Computed values

When LaSb(110) in P4/mmm (film 11.7 angstroms in thickness) is calculated with r2SCAN meta-GGA (remark: doubtful), the work function φ is 3.4 eV.
When a thin (100)-oriented layer of Sn₃PdBa (thickness of about 10 Å, with substitution of the outermost Pd by Au) is calculated with HSE06 hybrid DFT, the work function φ is 3.7 eV.